When 2H-molybdenum ditelluride (gap: HSE06, wavelength: 589, thickness: 500) is calculated with an independent-particle absorption spectrum with spin-orbit coupling (r2SCAN, with HSE06's shift), the calculated blueshift of the optical absorption onset from the electronic band gap, spin–orbit effects included is 0.26 eV, the refractive index at 589 nm including spin-orbit coupling is 4.71 and the birefringence Δn at 589 nm including spin-orbit coupling is 0.807. We ran an independent-particle absorption spectrum with spin-orbit coupling (r2SCAN, with HSE06's shift) on α-Bi2O2(SeO3) (gap: HSE06, wavelength: 589, thickness: 500) and found that its calculated blueshift of the optical absorption onset from the electronic band gap, spin–orbit effects included is 0.14 eV, its refractive index at 589 nm including spin-orbit coupling is 2.28 and its birefringence Δn at 589 nm including spin-orbit coupling is 0.098.